Hf2MoAl (space group #123) | r²SCAN | ε″ (interband, 0.5 eV) 49 | ε″ (interband, 0.75 eV) 25 | ε″ (interband, 1 eV) 20 | ε″ (interband, 1.25 eV) 19 | ε″ (interband, 1.5 eV) 20 | ε″ (interband, 2 eV) 16